First-principles data

At the r²SCAN+rVV10 level, YP5 [P2_1/m, No. 11] shows a density of 3.34 g/cm³ and a cohesive energy of 4.34 eV/atom.
According to r²SCAN+rVV10, AuAg3S2 [R-3m, No. 166] has a density of 6.50 g/cm³, an energy above competing phases of 93 meV/atom and a cohesive energy of 3.27 eV/atom. When AuAg3S2 (uytenbogaardtite, R-3c) is measured, the density is 8.3 g/cm³.
According to r²SCAN, Sc3S4 [I4/mmm] has a density of 3.17 g/cm³, an energy above competing phases of 49 meV/atom, a cohesive energy of 5.57 eV/atom and a states at Fermi level of 0.26 per eV per atom.
At the r²SCAN level, TlY [Cmcm, No. 63] (spin polarization neglected) shows a density of 8.57 g/cm³ and a states at Fermi level of 0.749 per eV per atom.
At the r²SCAN+rVV10 level, Rb2SiCl6 [Fm-3m, No. 225] shows a density of 2.97 g/cm³, an energy above competing phases of -9 meV/atom and a cohesive energy of 3.45 eV/atom.
At the r²SCAN level, Pb2RhNa [Cmcm, No. 63] shows a density of 9.45 g/cm³, an energy above competing phases of 50 meV/atom, a cohesive energy of 3.21 eV/atom and a states at Fermi level of 0.51 per eV per atom.
According to r²SCAN+D4, VSe4I [C2/c] has a density of 4.86 g/cm³, an energy above competing phases of 23 meV/atom and a states at Fermi level of 0.19 per eV per atom.
At the r²SCAN+rVV10 level, LaSb3Te6 [P2_1/m, No. 11] shows a density of 6.13 g/cm³, an energy above competing phases of 33 meV/atom and a cohesive energy of 3.31 eV/atom.
According to r²SCAN, Ir2SrSi2 [I4/mmm, No. 139] (spin polarization neglected) has a density of 9.83 g/cm³, a cohesive energy of 6.03 eV/atom and a states at Fermi level of 0.24 per eV per atom.
According to r²SCAN, Sr3Sc4O9 [R3] has a density of 4.45 g/cm³, an energy above competing phases of 39 meV/atom and a cohesive energy of 6.47 eV/atom.
According to r²SCAN+rVV10, Cu6I5Br [Cm, No. 8] has a density of 5.84 g/cm³, an energy above competing phases of 34 meV/atom and a cohesive energy of 2.98 eV/atom.
At the r²SCAN level, Ga2Ti6C [P4/mmm, No. 123] shows a density of 5.34 g/cm³, an energy above competing phases of 36 meV/atom, a cohesive energy of 5.14 eV/atom and a states at Fermi level of 0.70 per eV per atom.